DFT results

TiN(111) capped by 1 ML O in the next-layer N positions, with one in three O bearing H, MoF6 adsorbed, slab cell with a surface area of 0.93 nm² by r2SCAN+rVV10 (remark: not checked against measurements; includes a rearrangement of the surface) → molecular adsorption energy, E(surface + molecule) − E(surface) − E(molecule) -2.12 eV
a-Si3N4 surface bearing 4.3 NH2 groups and 4.3 NH groups per nm², HfCl4 adsorbed on a full inhibitor layer of CF3COOH (bound by CF3COOH + NH2* → C2O2F3* + NH3; 3.4 per nm²), slab cell with a surface area of 1.16 nm² by rev-vdW-DF2//r2SCAN+rVV10 (remark: not checked against measurements; one patch of a glass that a learned potential made; the slab has a lower form) → molecular adsorption energy, E(surface + molecule) − E(surface) − E(molecule) -0.67 eV
amorphous SiO2 surface bearing 4.1 OH groups per nm², tetrakis(dimethylamido)hafnium adsorbed on a full inhibitor layer of benzotriazole (bound by benzotriazole + OH* → C6H4N3* + H2O; 2.1 per nm²), less one molecule per cell,, slab cell with a surface area of 1.45 nm² by optB88-vdW//r2SCAN+rVV10 (remark: not checked against measurements; one patch of a glass that a learned potential made; the reference layer relaxed to a lower form; the slab has a lower form) → molecular adsorption energy, E(surface + molecule) − E(surface) − E(molecule) -1.16 eV
clean Ru(0001), bis(2,4-dimethylpentadienyl)ruthenium adsorbed on a full inhibitor layer of (dimethylamino)trimethylsilane (bound by SiMe3(NMe2) → SiC5H14N* + ½ H2; 1.9 per nm²), less one molecule per cell,, slab cell with a surface area of 1.57 nm² by r2SCAN+rVV10 (remark: not checked against measurements; the inhibitors move aside, over an unknown barrier) → molecular adsorption energy, E(surface + molecule) − E(surface) − E(molecule) -2.16 eV
clean W(110), MoCl5 adsorbed on a full inhibitor layer of methanesulfonic acid (bound by MeSO3H → CH3SO3* + ½ H2; 6.1 per nm²), slab cell with a surface area of 1.48 nm² by rev-vdW-DF2//r2SCAN+rVV10 (remark: not checked against measurements; the adsorbed precursor is ionized, so this holds only at about one per cell) → molecular adsorption energy, E(surface + molecule) − E(surface) − E(molecule) -1.65 eV
clean Mo(110), tetrakis(dimethylamido)hafnium adsorbed on a full inhibitor layer of aniline (bound by aniline → C6H6N* + ½ H2; 2.6 per nm²), slab cell with a surface area of 1.54 nm² by optB88-vdW//r2SCAN+rVV10 (remark: not checked against measurements) → molecular adsorption energy, E(surface + molecule) − E(surface) − E(molecule) -1.03 eV
clean a-Al2O3 surface, methoxo(methyl)bis(methylcyclopentadienyl)hafnium adsorbed, slab cell with a surface area of 1.11 nm² by r2SCAN+rVV10 (remark: one patch of a glass that a learned potential made; the adsorbed molecule has a nearly broken bond) → molecular adsorption energy, E(surface + molecule) − E(surface) − E(molecule) -2.82 eV
amorphous HfO2 surface bearing 6.7 OH groups per nm², dichlorobis(cyclopentadienyl)hafnium adsorbed on a full inhibitor layer of (dimethylamino)trimethylsilane (bound by SiMe3(NMe2) + H* → SiC3H9* + C2H7N; 2.5 per nm²), less one molecule per cell,, slab cell with a surface area of 1.19 nm² by ωB97M-V//r2SCAN+rVV10 (remark: not checked against measurements; one patch of a glass that a learned potential made) → molecular adsorption energy, E(surface + molecule) − E(surface) − E(molecule) -1.24 eV